Calculated properties

formula & symmetry & system & theory & remark & log10 diffusivity (m²/s, T = 100 °C) & log10 diffusivity (m²/s, T = 400 °C) & log10 diffusivity (m²/s, T = 800 °C) & diffusion activation energy Q (from the slope of the Arrhenius plot at 400 °C) [eV] & log10 D0 (D0 in m²/s, T = 400 °C) \\
\hline
niobium trialuminide (NbAl3) & I4/mmm & interstitial N (N_i) diffusion, transport along [001], the axis of lowest mobility & r2SCAN+rVV10 + harmonic transition-state theory on rescaled r2SCAN geometries and vibrations & not checked against measurements & -24.5 & -16.0 & -12.1 & 1.41 & -5.5 \\
trimolybdenum silicide (Mo3Si) & Pm-3n & interstitial Ar (Ar_i) diffusion & PBEsol + harmonic transition-state theory on rescaled r2SCAN geometries and vibrations & not checked against measurements; the small cell strains the interstitial, raising its energy; most of the impurity would be trapped at vacancies, so a measured diffusivity would be lower & -12.3 & -9.8 & -8.6 & 0.42 & -6.7 \\
Ni2Al3 & P-3m1 & Ar migration by the interstitial mechanism, in the fastest direction, within the (001) plane & r2SCAN + harmonic transition-state theory & not checked against measurements; one saddle of the network is mostly a move of host atoms, with an assumed prefactor; most of the impurity would be trapped at vacancies, so a measured diffusivity would be lower; reaching this path from the most stable site may cost more & -22.7 & -15.7 & -12.4 & 1.17 & -6.9 \\
tantalum(III) nitride (TaN) & P-62m & interstitial C (C_i) diffusion, parallel to [001], the direction of highest diffusivity, at equilibrium C replaces one N and pushes it off its site & r2SCAN+rVV10 + harmonic transition-state theory on rescaled r2SCAN geometries and vibrations & not checked against measurements; the lowest interstitial has a host atom off its site, which may take a high barrier to reach; in the undisturbed crystal it would dissolve less, bind to vacancies much more strongly and perhaps move faster; one saddle of the network is mostly a move of host atoms, with an assumed prefactor; a lower path may have been missed; most of the impurity would be trapped at vacancies, so a measured diffusivity would be lower; reaching this path from the most stable site may cost more & -72.9 & -43.6 & -30.0 & 4.86 & -7.3 \\